Simulation summary

At the r2SCAN+rVV10 level, C4H6N4O4 (P-1, #2) shows a shortest H–N bond length of 1.02 angstrom, a shortest C–O bond length of 1.23 angstrom, a shortest O–N bond length of 1.26 angstrom and a shortest C–N bond length of 1.35 angstrom.
According to r2SCAN meta-GGA, SrCo2B2 (I4/mmm, #139) has a Co 3d orbital occupancy per atom of 7.9, a mean energy of the filled cobalt 3d states measured from the Fermi level of -2.32 eV, a B 2p orbital occupancy per atom of 2.7 and a mean energy of the filled boron 2p states measured from the Fermi level of -3.32 eV.
At the r2SCAN meta-GGA level, CaRh2Ga5 (Immm, #71) shows a Rh 4d orbital occupancy per atom of 8.4, a mean energy of the filled rhodium 4d states measured from the Fermi level of -2.80 eV, a Ga 4s orbital occupancy per atom of 1.1, a mean energy of the filled gallium 4s states measured from the Fermi level of -6.53 eV, a Ga 4p orbital occupancy per atom of 2.1 and a mean energy of the filled gallium 4p states measured from the Fermi level of -3.57 eV.
At the r2SCAN meta-GGA level, Sc3InO (Pmmm, #47) shows a G-modulus of 48.9 GPa, a Young's modulus of elasticity of 125 GPa, a Poisson's coefficient ν of 0.28, a density ρ of 4.90 g/cm³, a bulk modulus of 94.4 GPa and a universal anisotropy index (5G_V/GR + KV/KR − 6) of 2.8.